Calculated properties

1. K3NaZn2Se4 (space group Cm): DFT-LDA formation energy -1.0 eV per atom
2. SiGe3 (space group R3m): Tersoff (force field) volume 22 Å³ per atom
3. orthorhombic Mn-Fe-Co-Ni compound MnFe3Co2Ni2 (space group C222, #21): PET-OMat-S (machine-learned potential) transverse speed of sound in a polycrystal 2.832 km/s, elastic Debye temperature 417.8 K
4. Zn2OS (space group I-42d): DFT-LDA bulk modulus 117 GPa